{"formula": "cubic MoCr4Mg", "sg": "F-43m, cubic", "xc": "PET-OMat-S (machine-learned potential)", "formation energy [eV per atom]": 0.17}
{"formula": "C4H12CdI2N4Se4", "sg": "Fdd2", "xc": "rVV10", "formation energy [eV per atom]": -0.16}
{"formula": "trigonal SnTi2SSe5", "sg": "P3m1, trigonal", "xc": "rev-vdW-DF2", "formation energy [eV per atom]": -0.89}
{"formula": "monoclinic IrCo4", "sg": "C2/m, monoclinic", "xc": "PET-OMat-S (machine-learned potential)", "formation energy [eV per atom]": 0.04}
{"formula": "monoclinic CrTa4NbB6", "sg": "P2/m, monoclinic", "xc": "PBEsol", "formation energy [eV per atom]": -0.53}
{"formula": "orthorhombic LaMn2Si2N", "sg": "Cmmm, orthorhombic", "xc": "PET-OMat-S (machine-learned potential)", "formation energy [eV per atom]": -0.60}
{"formula": "tetragonal Ti4Cu3", "sg": "I4/mmm, tetragonal", "xc": "r²SCAN", "formation energy [eV per atom]": -0.12}
{"formula": "Ga4NAs3", "sg": "Pmm2", "xc": "PBEsol", "formation energy [eV per atom]": -0.23}
{"formula": "cubic WRh3", "sg": "Pm-3m, cubic", "xc": "mBEEF", "formation energy [eV per atom]": -0.26}
{"formula": "Ir2Co2RhAl5", "sg": "C2/m", "xc": "PET-OMat-S (machine-learned potential)", "formation energy [eV per atom]": -0.83}
{"formula": "C12H4Sb2Se2", "sg": "P-1", "xc": "HSE06+D3(BJ)", "remark": "doubtful: it includes the strain energy of another functional's geometry", "formation energy [eV per atom]": 0.50}
{"formula": "monoclinic SnSe2", "sg": "P21/c, monoclinic", "measured": "SnSe2 (P-3m1): formation enthalpy -124.7 kJ/mol (298 K)", "xc": "rev-vdW-DF2", "formation energy [eV per atom]": -0.26}
{"formula": "rhombohedral CdBeSeTe", "sg": "R3m, rhombohedral", "xc": "HSE06", "formation energy [eV per atom]": -0.48}
{"formula": "orthorhombic Al4NAs3", "sg": "Pmm2, orthorhombic", "xc": "LDA", "remark": "doubtful: it includes the strain energy of another functional's geometry", "formation energy [eV per atom]": -0.64}
{"formula": "orthorhombic HfPtGe", "sg": "Pnma, orthorhombic", "xc": "vdW-DF2", "formation energy [eV per atom]": -0.65}
{"formula": "Mn16PbGe", "sg": "C2/m", "xc": "AM05", "formation energy [eV per atom]": 0.07}
{"formula": "rhombohedral HgPbF6", "sg": "R-3, rhombohedral", "xc": "r²SCAN", "formation energy [eV per atom]": -1.90}
{"formula": "tetragonal Ta3Cr2Rh", "sg": "P4/mmm, tetragonal", "xc": "RPA@r2SCAN", "formation energy [eV per atom]": -0.19}
{"formula": "rhombohedral BaLa2Co", "sg": "R-3m, rhombohedral", "xc": "r²SCAN", "formation energy [eV per atom]": 0.06}
{"formula": "Sr12Ag2TlIn", "sg": "Cmmm", "xc": "PBEsol", "formation energy [eV per atom]": -0.17}
{"formula": "orthorhombic Mn2FeCo", "sg": "Imm2, orthorhombic", "xc": "RPA@PBEsol", "remark": "doubtful: it includes the strain energy of another functional's geometry", "formation energy [eV per atom]": 0.10}
{"formula": "cubic V6MoFe", "sg": "Pm-3, cubic", "xc": "HSE06", "remark": "doubtful: it includes the strain energy of another functional's geometry", "formation energy [eV per atom]": 0.15}
{"formula": "tetragonal In2Ga2AsSb3", "sg": "P4mm, tetragonal", "xc": "PET-OMAD-S (machine-learned potential)", "formation energy [eV per atom]": 0.06}
{"formula": "tetragonal YV2Ru3", "sg": "P4/mmm, tetragonal", "xc": "PBEsol", "formation energy [eV per atom]": -0.23}
{"formula": "orthorhombic Cu2Se3", "sg": "Cmcm, orthorhombic", "xc": "r²SCAN", "remark": "doubtful: it includes the strain energy of another functional's geometry", "formation energy [eV per atom]": -0.02}
{"formula": "triclinic C6H12Bi2O8", "sg": "P-1, triclinic", "xc": "r²SCAN", "remark": "doubtful: it includes the strain energy of another functional's geometry", "formation energy [eV per atom]": -0.55}
{"formula": "orthorhombic TiPt3", "sg": "Pmmn, orthorhombic", "xc": "LDA", "remark": "doubtful: it includes the strain energy of another functional's geometry", "formation energy [eV per atom]": -0.83}
{"formula": "tetragonal CaAgTe2", "sg": "P4/mmm, tetragonal", "xc": "r²SCAN", "formation energy [eV per atom]": -0.86}
{"formula": "trigonal Cd5ZnSe5Te", "sg": "P3, trigonal", "xc": "r²SCAN", "formation energy [eV per atom]": -0.72}
{"formula": "trigonal PbIr2S6", "sg": "P-31m, trigonal", "xc": "r²SCAN", "formation energy [eV per atom]": -0.30}
{"formula": "cubic Laves phase TaCo2", "xc": "PBEsol", "formation energy [eV per atom]": -0.26}
{"formula": "rhombohedral BSe", "sg": "R-3m, rhombohedral", "xc": "rev-vdW-DF2", "formation energy [eV per atom]": -0.16}